Computed values

InAl2GaBAs5 (Cm, No. 8), +3% biaxial strain in the (001) plane
functional: HSE06
volume: 22.5 Å³ per atom

BiIn2SbTe6 (Pm, No. 6)
functional: r2SCAN+D3(BJ)
volume: 32.7 Å³ per atom

zirconium ruthenium nitride (ZrRu2N3) (P4/mmm, No. 123)
functional: PBEsol
volume: 10.4 Å³ per atom

Sr4SbPBr2 (I-4m2, No. 119), at 2 GPa
functional: HSE06
volume: 32.2 Å³ per atom